With harmonic transition-state theory on rev-vdW-DF2, we obtain for the reaction (CH3)2NNH2* → N(CH3)2* + NH2* on Ru(0001) precovered with 11.8 F per nm² (1.02 nm² cell) (remark: this method missed its lab check on clean surfaces' barriers; the barrier may be too high, as the path starts above the reactants' lowest state; any barrier to entering the layer is left out; may be too fast, as any rise to the separated fragments isn't counted) a log10 of the reactive sticking coefficient at 300 °C, neglecting site blocking by the layer of -1.5.
Calculations on MoO2Br2(ads) → MoOBr2(ads) + O(ads) on Mo(321) at a CO precoverage of 7.2 nm⁻² (lateral cell area: 1.11 nm²) with harmonic transition-state theory on rev-vdW-DF2 (remark: this method missed its lab check on clean surfaces' barriers; the layer rearranges into a higher form than its reference, and a lower one may exist; may be too fast, as any rise to the separated fragments isn't counted) yield a log10 of the reactive sticking coefficient at 300 °C, neglecting site blocking by the layer of 0.0.